Simulation summary

MgCu2SnSe4 [I-4], +4.5% shear strain between [110] and [001]
functional: rSCAN
theoretical bandgap: 0.20 eV

MgPb4S5 [#166], at 1 GPa
functional: DFT-LDA
average volume per atom: 22.8 Å3/atom

BaSF6 [#5]
functional: GGA-PBEsol
remark: doubtful
cell parameter a: 6.802 Å
lattice constant b: 6.557 Å
lattice constant c: 6.227 Å

Ag6SrF8 [#148], [1-100] axis strained uniaxially by -1.5%
functional: r²SCAN
remark: doubtful: the cell may not be fully relaxed
strain energy per atom: 0.146 meV atom⁻¹
σ (uniaxial, tension positive): -0.115 GPa